Computed values

Mg2Au3Cu intermetallic in Cmmm, #65, (010)-oriented surface, 6.7 Å thin film by DFT-r2SCAN → mean nearest-neighbor separation 2.712 angstrom, separation of the film's two opposite outermost atomic planes 4.757 angstrom, shortest interatomic distance d_min 2.664 angstrom
zinc hafnium nitride (ZnHfN2) in R-3m, #166, (10-10)-oriented surface, 9.5 Å thin film by DFT-r2SCAN → mean nearest-neighbor separation 1.963 angstrom, separation of the film's two opposite outermost atomic planes 9.962 angstrom, shortest interatomic distance d_min 1.813 angstrom